DFT results

We ran ωB97M-V//r2SCAN+rVV10 on SiMe3(OH) adsorbed on α-cristobalite SiO2(101) with 4.9 single silanols per nm² (coverage 0.61 per nm², intact) (remark: the same calculation in r2SCAN+rVV10 missed its lab check) and found that its adsorption energy, defined as E(adsorbate/surface) − E(surface) − E(free adsorbate) is -0.89 eV. We ran r2SCAN+rVV10 on HCl adsorbed on Cu(100), with half a layer of Cl in fourfold hollows (c(2×2)) (intact molecule, surface coverage 0.99 nm^-2) (remark: not checked against measurements) and found that its adsorption energy, defined as E(adsorbate/surface) − E(surface) − E(free adsorbate) is -0.17 eV. We ran r2SCAN+rVV10//rev-vdW-DF2 on Al(CH3CH(CH2)CH3)2I adsorbed on Al/Sc-terminated Al3Sc(111) (remark: the same calculation in rev-vdW-DF2 missed its lab check; an adsorbate has partly split; some starts fell apart, so it may be short-lived) and found that its energy of adsorption (negative = exothermic) is -2.12 eV and its E_f (vs. Al(s), CH4(g), HI(g), H2(g)) is 2.58 eV. We ran r2SCAN+rVV10 on CH4 adsorbed on chlorinated rutile TiO2(110) with 2.6 terminal and 2.6 bridging Cl per nm² (intact molecule, surface coverage 0.87 nm^-2) (remark: not checked against measurements; depends on the slab's thickness) and found that its adsorption energy, defined as E(adsorbate/surface) − E(surface) − E(free adsorbate) is -0.32 eV. When surface-bound NbI3 on silicon-terminated NbSi2(10-12) is calculated with r2SCAN+rVV10//rev-vdW-DF2 (remark: the same calculation in rev-vdW-DF2 missed its lab check; the surface itself rearranges), the energy of adsorption (negative = exothermic) is -5.14 eV and the formation energy with Nb(s), HI(g) and H2(g) as reference states is -5.75 eV. We ran RPBE//rev-vdW-DF2 on SiO on the (211) surface of iridium (remark: the same calculation in rev-vdW-DF2 missed its lab check) and found that its energy of adsorption (negative = exothermic) is -3.33 eV and its formation energy relative to H2O(g), SiH4(g) and H2(g) is -1.98 eV. We ran vdW-DF2 on SiMe2(NMe2)2 adsorbed on bare Ni(111) (coverage 1.20 per nm², intact) (remark: the same calculation in r2SCAN+rVV10 missed its lab check) and found that its adsorption energy, defined as E(adsorbate/surface) − E(surface) − E(free adsorbate) is -0.69 eV. When BuSH adsorbed on bare Mo(110) (coverage 0.89 per nm², intact) is calculated with r2SCAN+rVV10 (remark: this method missed its lab check; at best metastable, as a reacted form is lower in r2SCAN+rVV10), the adsorption energy, defined as E(adsorbate/surface) − E(surface) − E(free adsorbate) is -2.05 eV. We ran r2SCAN+rVV10 on the CO/α-Al2O3(0001) adsorption system, fluorinated surface with 15.3 bridging fluorine atoms/nm² (intact molecule, surface coverage 0.73 nm^-2) (remark: not checked against measurements) and found that its adsorption energy, defined as E(adsorbate/surface) − E(surface) − E(free adsorbate) is -0.11 eV. We ran RPA+rSE@PBEsol//r2SCAN+rVV10 on AlMe2Cl adsorbed on Si(111), with one CH3 on each top Si atom (intact molecule, surface coverage 0.87 nm^-2) (remark: not checked against measurements; counts from the monomer, though the vapour can be largely dimers) and found that its adsorption energy, defined as E(adsorbate/surface) − E(surface) − E(free adsorbate) is -0.43 eV. When Ti(NMe2)4 adsorbed on bare AlN(10-10) (intact molecule, surface coverage 0.59 nm^-2) is calculated with HSE06-D3//r2SCAN+rVV10 (remark: not checked against measurements; partly dissociated, with a bond stretched by over 18%), the adsorption energy, defined as E(adsorbate/surface) − E(surface) − E(free adsorbate) is -5.11 eV. We ran RPBE-D3//r2SCAN+rVV10 on H2S on a β-Si3N4(0001) substrate with NH2 and NH areal densities of 6.0 and 6.0 nm⁻², respectively (intact molecule, surface coverage 0.67 nm^-2) (remark: not checked against measurements) and found that its adsorption energy, defined as E(adsorbate/surface) − E(surface) − E(free adsorbate) is -0.33 eV.